Simulation summary

r2SCAN+rVV10 predicts that the reaction N-H* + AlMe2(OiPr) → N-AlMe2* + iPrOH (AlMe2(OiPr) = isopropoxodimethylaluminium) on amorphous Si3N4 with 4.3 NH2 and 4.3 NH per nm² (1.16 nm² cell) (remark: not checked against measurements; its edge-sharing tetrahedra may be unusually reactive; one patch of a glass that a learned potential made; the slab has a lower form) has a reaction energy (from the separated reactants to the adsorbed products) of -1.64 eV, a reaction energy (from the separated reactants to the separated products) of -0.74 eV and a desorption energy of the gaseous product of 0.91 eV.
HISS predicts that hydrogen interstitial (H_i) in a-In-Ga-Zn-O with In:Ga:Zn = 1:4:1 (174-atom model no. 4, E_F = E_CBM, chemical potential from ½H₂) (remark: a learned potential made the glass; not checked against measurements) has a formation energy at the most stable site (charge +1) of -0.71 eV, a formation energy at the most stable site (charge -1, counting only the hydride at -1) of 0.31 eV and a formation energy at the most stable site (charge -1, as a hydroxyl beside two trapped electrons) of -0.63 eV.
RPBE on r2SCAN geometries gives Ru diffusion via vacancies in tantalum nitride TaN [#187] (on the N sublattice, in a pair with one N vacancy) (remark: the same calculation in r2SCAN missed its lab check; may not be converged with the cell's size) an activation energy of diffusion at a fixed vacancy concentration of 1.47 eV.
rev-vdW-DF2 gives an ordered monolayer of the phosphonic acid C6H7O3P (R-PO(OH)2 → RPO3H* + H*, R = phenyl, H* on a surface anion) on clean α-Al₂O₃(0001) surface (2.56 molecules/nm², 1 per cell) (remark: not checked against measurements; protons moved, so the layer isn't quite the equation's product; includes a rearrangement of the surface) a reaction energy per molecule (from the uncoated surface and the gas, negative if favourable) of -4.62 eV and a reaction energy per area (from the uncoated surface and the gas, negative if favourable) of -11.8 eV/nm².
PBE0-D3(BJ)//ωB97X-D3(BJ) predicts that the product complex of the gas-phase protolysis Ru(EtCp)(dmpd) + N2H4 → Ru(NH2NH)(EtCp) + Hdmpd (singlet; Hdmpd: 2,4-dimethyl-1,3-pentadiene, dmpd: 2,4-dimethylpentadienyl) (remark: not checked against measurements) has an enthalpy at 298 K relative to the separated reactants of 44.5 kJ/mol.
r2SCAN + SOC + Boltzmann transport with a constant mean free path gives the zirconium palladium hydride Zr₂PdH₂ [#139] (DFT-r2SCAN optimised crystal structure) (remark: the same calculation in r2SCAN missed its lab check) an ordinary weak-field Hall coefficient at 295 K (negative if electron-like) (field along a) of -1.40 ×10⁻¹⁰ m³/C, an ordinary weak-field Hall coefficient at 295 K (negative if electron-like) (field along c) of 0.200 ×10⁻¹⁰ m³/C and an ordinary weak-field Hall coefficient at 295 K (negative if electron-like) (averaged over directions) of -0.868 ×10⁻¹⁰ m³/C.
RPBE//r2SCAN+rVV10 predicts that the reaction SiMe2(C2H4CF3)(NMe2) → C7H15F3NSi* + H* (by C-H scission; SiMe2(C2H4CF3)(NMe2) = (dimethylamino)dimethyl(3,3,3-trifluoropropyl)silane) on pristine Cu(111) (slab cell with a surface area of 0.88 nm²) (remark: r2SCAN+rVV10 missed its lab check on barriers; crowded by its periodic images) has an activation barrier (from the adsorbed state) of 0.55 eV and a transition-state energy (relative to the separated reactants) of 1.55 eV.
PW6B95-D3(BJ)//ωB97X-D3(BJ) gives gaseous IrH(NH2)Cl3 (remark: a ground state's spin is unsure; strong spin-orbit coupling is left out) an energy of the triplet relative to the singlet of -10.3 kJ/mol.
RPBE//rev-vdW-DF2 gives the reaction Rh(acac)2* → Rh(CH3C(O)CC(CH3)O)(acac)* + H* on Al/Rh-terminated RhAl(110) (acac: acetylacetonate) (remark: this method puts whole depositions too far uphill) a reaction energy (each species adsorbed separately) of -1.10 eV.
PBEsol ΔSCF on r2SCAN+rVV10 geometries gives a Cl atom (bonded to Mo) of intact adsorbed MoO2Cl2 on amorphous InGaZnO₄ bearing 6.9 OH groups per square nanometer (adsorbed at a surface density of 0.86 × 10¹⁴ per cm²) (remark: not checked against measurements; one small patch, and a learned potential made the glass; the surface is metastable, as it has a lower form; partly dissociated, with a bond stretched by over 18%; at best metastable, as a reacted form is lower; a bond of the surface opens) a core-level Cl 2p3/2 binding-energy shift (relative to Cl bonded to Mo in gaseous MoO2Cl2) of -3.10 eV.
r2SCAN predicts that AlN (wurtzite), La content 16.7% of cation sites ((0001) epitaxial film, +1% biaxial strain, alloy modeled by one Al₄₀La₈N₄₈ SQS) (remark: not checked against measurements) has a static permittivity perpendicular to c (at fixed strain) of 11.44 and a static permittivity along c (at fixed strain) of 13.32.
r2SCAN+rVV10 predicts that polar orthorhombic (Pca21) Hf0.5Zr0.5O2 with Ga on 12.5% of the cation sites and compensating vacancies on 3.12% of the O sites (stress-free, one quasi-random Hf14Zr14Ga4O62 cell) has an effective coordination number of O of 3.2 and a mean bond length of O of 2.102 Å.
ωB97M-V//r2SCAN+rVV10 predicts that CHF₃ on the Ge(100)-(2×1):Cl surface, one Cl on every dimer atom (undissociated, 0.78 molecules/nm²) (remark: not checked against measurements) has an adsorption energy (negative if bound) of -0.19 eV.
r2SCAN+rVV10//rev-vdW-DF2 predicts that an adlayer of Me-amd on Sc/Si-terminated ScSi(010) (axes c < a < b) (1.16 nm² cell, Me-amd: N,N'-dimethylacetamidinate) (remark: not checked against measurements; a forced packing, past saturation) has a mean formation energy per adsorbate (4.3 per nm², against CH4(g), NH3(g) and H2(g)) of 3.35 eV.
ωB97X-D3(BJ) predicts that gaseous Hf(NHMe)(OMe)3⁺ (doublet, cation of: trimethoxo(methylamido)hafnium) has a zero-point energy of 4.843 eV.
r2SCAN predicts that interstitial F in rutile TiO2 [P42/mnm] has a distance from the F atom to its nearest neighbour, Ti (charge -1) of 2.12 Å.